Computed values

BiTi2Se6 (C2/m) by r2SCAN+rVV10 -> g(EF) 0.36 per eV per atom
AgCu2F4 (No. 15) by r2SCAN+U -> distance to the convex hull 140 meV atom⁻¹, density ρ 5.95 g/cm3
Ba4Sb2O9 (P63/m) by r2SCAN -> mean net atomic charge of Ba from Bader analysis 1.61 e, mean net atomic charge of Sb from Bader analysis 2.95 e, mean net atomic charge of O from Bader analysis -1.37 e
Zr6IrIn (No. 148) by r2SCAN -> ρλ figure of merit along the worst transport axis 19.1 ×10⁻¹⁶ Ω m²
NiPtSi2 (No. 99) by r2SCAN -> main component Vzz of the EFG tensor at Ni -0.94 ×10²¹ V/m², EFG asymmetry parameter η at the Ni site 0.00, size of the Ni NMR quadrupolar coupling CQ 3.67 MHz, highest pure quadrupole resonance frequency of nickel 1.83 MHz
Ba2SmInTe5 (No. 36) by r2SCAN+rVV10 -> energy separation between the two highest valence bands 0.00 eV
MgHBr (No. 61) by r2SCAN with spin–orbit coupling -> Eg (r2SCAN+SOC) 4.73 eV
CaPtBi (Pnma) by r2SCAN -> V/N 24.0 Å3/atom
CoPd5P (P4/mmm) by r2SCAN -> Pd–P nearest-neighbor distance 2.41 Å, Co–Pd nearest-neighbor distance 2.75 Å
vacancy-ordered double perovskite Cs2WCl6 (No. 225) by r2SCAN+U+rVV10 -> shear modulus μ 6.8 GPa, Young's modulus E 17.9 GPa, Poisson's ratio σ 0.31, density ρ 4.14 g/cm3, incompressibility K 15.9 GPa, elastic anisotropy (universal index) 2.0
Rb3CuMg2Br9 (C2/m) by r2SCAN+rVV10 -> me* (DOS) 1.3 m_e, 300 K effective density of conduction-band states NC 3.8e+19 cm^-3, energy offset of the next same-spin conduction band 0.16 eV, effective mass of holes 1.7 m_e, effective hole mass for density of states calculations 3.5 m_e, hole effective density of states (Nv) at 300 K 1.7e+20 cm^-3
Sn3As4 (No. 12) by r2SCAN+rVV10 -> occupied As 4p band center relative to the Fermi level -3.31 eV
Hf5Ir6Zn (No. 71) by r2SCAN -> average atomic basin volume of hafnium from Bader analysis 12.0 Å^3, average atomic basin volume of iridium from Bader analysis 21.5 Å^3, average atomic basin volume of zinc from Bader analysis 12.1 Å^3
CdInF5 (No. 15) by r2SCAN -> me* (DOS) 0.45 m_e, 300 K effective density of conduction-band states NC 7.6e+18 cm^-3, energy of the next conduction band above the lowest one 3.24 eV, effective mass of holes 2.0 m_e, effective hole mass for density of states calculations 6.4 m_e, hole effective density of states (Nv) at 300 K 4.1e+20 cm^-3
Mo2MnSnN (No. 123) by r2SCAN -> interband contribution to ε2 at 3 eV 14, interband contribution to ε2 at 5 eV 10
K2LiScCl6 (No. 14) by r2SCAN+rVV10 -> electron band mass 7.40 m_e
CaEuBr4 (P2/m) by r2SCAN+rVV10 -> effective hole mass in the layer plane 19 m_e, effective hole mass for density of states calculations 18 m_e, hole effective density of states (Nv) at 300 K 1.9e+21 cm^-3, splitting between the top valence band and the next same-spin band 0.00 eV
CsGaUI6 (No. 163) by r2SCAN+U -> Cs 5p PDOS per atom integrated over occupied states 6.0, occupied Cs 5p band center relative to the valence band maximum -8.02 eV, Ga 4s PDOS per atom integrated over occupied states 1.9, occupied Ga 4s band center relative to the valence band maximum -3.11 eV, Ga 4p PDOS per atom integrated over occupied states 1.1, U 6d PDOS per atom integrated over occupied states 2.4
Na4CaCl6 (No. 63) by r2SCAN shifted to the HSE06 gap -> zero-frequency electronic refractive index 1.63, high-frequency dielectric constant ε∞ 2.65, index of refraction n for 589 nm light 1.65, birefringence Δn at long wavelengths 0.016, double refraction for 589 nm light 0.017, Abbe no. 47
Zr3Ni2PtAl3 (No. 189) by r2SCAN -> interband contribution to ε2 at 0.5 eV 59, interband contribution to ε2 at 0.75 eV 44, interband contribution to ε2 at 1 eV 28, interband contribution to ε2 at 1.25 eV 29, interband contribution to ε2 at 1.5 eV 29, interband contribution to ε2 at 2 eV 22
Mg4TiRh5 (P4/mmm) by r2SCAN (remark: metallic, and in good metals electrons carry most of the heat) -> Pugh's ductility index (B/G) 1.98, longitudinal wave velocity 5.63 km/s, transverse acoustic velocity 3.09 km/s, average sound velocity 3.45 km/s, Debye temperature 419 K, κ_min 1.1 W/mK
Ga2GeTe4 (No. 121) by HSE06 -> calculated minimum direct band gap 1.22 eV, calculated band gap with SOC 0.20 eV, calculated lowest direct bandgap including spin-orbit interaction 1.05 eV
LaPd5In2 (No. 71) by r2SCAN -> In 5s PDOS per atom integrated over occupied states 1.2, occupied In 5s band center relative to the Fermi level -5.67 eV, In 5p PDOS per atom integrated over occupied states 1.8, occupied In 5p band center relative to the Fermi level -3.00 eV
Ca2Cu3Zn4Al (No. 115) by r2SCAN -> average atomic basin volume of calcium from Bader analysis 14.0 Å^3, average atomic basin volume of copper from Bader analysis 18.9 Å^3, average atomic basin volume of zinc from Bader analysis 19.6 Å^3, average atomic basin volume of aluminum from Bader analysis 13.8 Å^3
ZrTiO4 (No. 13) by r2SCAN -> main component Vzz of the EFG tensor at Zr -7.06 ×10²¹ V/m², EFG asymmetry parameter η at the Zr site 0.43, size of the Zr NMR quadrupolar coupling CQ 30.0 MHz, highest pure quadrupole resonance frequency of zirconium 8.72 MHz, main component Vzz of the EFG tensor at Ti -6.05 ×10²¹ V/m², EFG asymmetry parameter η at the Ti site 0.28
CsCuZnF6 (P312) by r2SCAN -> net magnetic moment μ 0.00 μ_B/atom
Sc7Pd2Te2 (No. 44) by r2SCAN -> V/N 22.5 Å3/atom
Pd2AuSn2 (No. 164) by r2SCAN -> V/N 19.8 Å3/atom
LiAgIrF6 (C2/c) by r2SCAN -> saturation magnetization 0.095 T
CsTl2MgF5 (Immm) by r2SCAN shifted to the HSE06 gap -> zero-frequency electronic refractive index 1.75, high-frequency dielectric constant ε∞ 3.06, index of refraction n for 589 nm light 1.79, birefringence Δn at long wavelengths 0.053, double refraction for 589 nm light 0.067, Abbe no. 28
MgNi5As2 (No. 71) by r2SCAN -> ρλ figure of merit along the worst transport axis 23.5 ×10⁻¹⁶ Ω m²
MnFe2Al3 (Pmmm) by r2SCAN -> V/N 13.2 Å3/atom